DFT results

We ran PBEsol on HSE06 geometries on a substitutional cadmium atom in diamond (carbon) (charge +1, spin 3/2, about Td symmetry, nucleus: C with 4 C at 1.49 to 1.56 Å, 1.49 Å from the atom with the most spin, mean of 12 alike) and found that its isotropic ¹³C hyperfine coupling a is -3.82 MHz, its axial ¹³C hyperfine coupling b (A∥ = a + 2b) is 0.86 MHz and its net spin on the atom (in its Voronoi cell) is 0.018 electrons.

When silicon-site gold in 4H-silicon carbide (4H polytype, charge +1, spin 1, on the hexagonal site of Si, about Cs symmetry, nucleus: C with 4 Si at 1.88 to 1.89 Å, 6.38 Å from the atom with the most spin, mean of 3 alike) is calculated with HSE06 (remark: the ground state is unsure), the isotropic ¹³C hyperfine coupling a is 6.86 MHz, the axial ¹³C hyperfine coupling b (A∥ = a + 2b) is 1.98 MHz, the net spin on the atom (in its Voronoi cell) is 0.035 electrons, the net s spin on the atom (in its PAW sphere) is 0.003 electrons and the net p spin on the atom (in its PAW sphere) is 0.021 electrons.